crystal	symmetry	system	functional	remark	result
Ni3Cu3S8	R-3m, #166	neutral interstitial nickel, 28-atom supercell	r2SCAN+rVV10	-	density of states within about 0.4 eV of the Fermi energy 0.638 states/eV per atom
Ti2In5	P4/mbm, #127	titanium-site niobium, 1/8 substitution	HSE06	-	density of states within about 0.4 eV of the Fermi energy 0.451 states/eV per atom
BaZn2Bi2	P-3m1	In substituting for Zn, 1 in 12	BEEF-vdW	-	density of states within about 0.4 eV of the Fermi energy 0.176 states/eV per atom
ordered Mg7In0.5Ga0.5	P4/mmm, #123	-	BEEF-vdW	doubtful	density of states within about 0.4 eV of the Fermi energy 0.385 states/eV per atom
Ag4Sn2Se5	P-1, #2	-	r2SCAN+SOC	-	density of states within about 0.4 eV of the Fermi energy 0.465 states/eV per atom
Y5Rh2Pd	Fmmm, #69	neutral yttrium-on-rhodium antisite defect, 32-atom supercell	HSEsol	-	density of states within about 0.4 eV of the Fermi energy 0.791 states/eV per atom
Cr2NiB2	P4/mbm	C substituting for B, 1 in 16	r2SCAN-L	-	density of states within about 0.4 eV of the Fermi energy 0.755 states/eV per atom
Nb3W2Mo4	P-3m1, #164	molybdenum-site silver (next to 4 Nb and 4 W), 1/16 substitution	r2SCAN+SOC	-	density of states within about 0.4 eV of the Fermi energy 0.551 states/eV per atom
Mn5Fe3	Cmmm, #65	-	r²SCAN	doubtful: the cell may not be fully relaxed	density of states within about 0.4 eV of the Fermi energy 0.976 states/eV per atom; spin polarization ratio near the Fermi energy -13.41 %; maximum local spin moment 3.402 Bohr magnetons
LaCu4P3	P4/mmm, #123	neutral phosphorus-on-copper antisite defect, 32-atom supercell	HISS	-	density of states within about 0.4 eV of the Fermi energy 0.211 states/eV per atom
CoPdO3	R-3	-	LDA	-	density of states within about 0.4 eV of the Fermi energy 0.677 states/eV per atom
CaBi	P4/mmm, #123	neutral interstitial bismuth, 32-atom supercell	r2SCAN+D3(BJ)-ATM+SOC	-	density of states within about 0.4 eV of the Fermi energy 0.303 states/eV per atom
ZrRu2Sn	Fm-3m	In substituting for Sn, 1 in 8	HSEsol	-	density of states within about 0.4 eV of the Fermi energy 0.123 states/eV per atom
Hf4TiCN4	I4/m, #87	neutral vacant hafnium site, 30-atom supercell	PBEsol	-	density of states within about 0.4 eV of the Fermi energy 0.249 states/eV per atom
D019 Ni3In	-	indium-site palladium, 1/6 substitution	PBEsol	-	density of states within about 0.4 eV of the Fermi energy 1.268 states/eV per atom; spin polarization ratio near the Fermi energy -25.02 %; total spin moment ms of the cell 4.309 Bohr magnetons; maximum local spin moment 0.273 Bohr magnetons
Ni5GaSe8	I-4m2, #119	selenium-site nitrogen (next to 1 Ga and 3 Ni), 1/16 substitution	HSE06	-	density of states within about 0.4 eV of the Fermi energy 0.385 states/eV per atom
ordered Hf0.5Zr3Ti2.5FeSe2	Cm, #8	-	PBEsol	-	density of states within about 0.4 eV of the Fermi energy 0.810 states/eV per atom; ΔE_mix vs. P31m Hf3Zr3FeSe2 and P31m Zr3Ti3FeSe2 13.40 meV atom⁻¹
Sc4Co6InGa	P-3m1	-	PBEsol+SOC	doubtful	density of states within about 0.4 eV of the Fermi energy 1.168 states/eV per atom; maximum local spin moment 0.312 Bohr magnetons
Ni4AuAgIn6	P2/m	-	r2SCAN+rVV10	-	density of states within about 0.4 eV of the Fermi energy 0.433 states/eV per atom
Pd5AuInSb	Amm2, #38	-	MS1	-	density of states within about 0.4 eV of the Fermi energy 0.405 states/eV per atom; ΔE_mix vs. P-6m2 Pd6InSb and P-6m2 Au6InSb -23.35 meV atom⁻¹
Ti15BiGa8N8	P3m1, #156	-	r2SCAN+SOC	-	density of states within about 0.4 eV of the Fermi energy 0.455 states/eV per atom
Ti6Al2P	P-62m, #189	neutral vacant titanium site (14-fold site), 54-atom supercell	optB86b-vdW	-	density of states within about 0.4 eV of the Fermi energy 1.026 states/eV per atom
ordered Mo1.5W0.5O3	R3, #146	-	PBEsol	-	density of states within about 0.4 eV of the Fermi energy 0.162 states/eV per atom; ΔE_mix vs. R-3c Mo2O3 and R-3c W2O3 -6.314 meV atom⁻¹
Hf6C3N2O	C2/m	-	MS-B86bl	-	density of states within about 0.4 eV of the Fermi energy 0.228 states/eV per atom
Mg4Au5Cu	P4/mmm, #123	magnesium-site lithium (8-fold site), 1/16 substitution	MS-PBEl	-	density of states within about 0.4 eV of the Fermi energy 0.266 states/eV per atom
Pt2GeSi	Pmc21	neutral Ge vacancy (site 1 of 2), 32-atom cell	PBEsol	-	density of states within about 0.4 eV of the Fermi energy 0.263 states/eV per atom
A15 Mo3Al	Pm-3n	Pb substituting for Al, 1 in 8	r2SCAN+SOC	-	density of states within about 0.4 eV of the Fermi energy 0.452 states/eV per atom
Ba2AgGa4Ge3	P-4m2, #115	-	HISS	-	density of states within about 0.4 eV of the Fermi energy 0.274 states/eV per atom
Hf2TiTaN	P4/mmm, #123	neutral vacant tantalum site, 40-atom supercell	WC	-	density of states within about 0.4 eV of the Fermi energy 0.775 states/eV per atom
BaHfAs2	C2/m, #12	-	r2SCAN+rVV10	-	density of states within about 0.4 eV of the Fermi energy 0.150 states/eV per atom
AgAl	Pmmn	-	v2-sregTM	-	density of states within about 0.4 eV of the Fermi energy 0.250 states/eV per atom
Mg3Ir2RhIn3	P-62m, #189	neutral vacant indium site, 27-atom supercell	r²SCAN	-	density of states within about 0.4 eV of the Fermi energy 0.402 states/eV per atom